Task: estimate the DFT-r2SCAN result for AcSF in P4/nmm, no. 129.
Answer: atomic volume 21 Å^3/atom

Q: What does DFT-r2SCAN give for KBaOsO4 in I4mm?
A: The atomic volume is 15 Å^3/atom.

Task: estimate the r2SCAN+rVV10 result for Mn₂PtS₃Cl₂ in P-3m1, no. 164.
Answer: net magnetic moment μ 0.0 μ_B/atom

Q: What does r2SCAN+U give for FeAl(BO3)2 in R-3?
A: The shear modulus of elasticity is 124 GPa and the Young's modulus of elasticity is 312 GPa.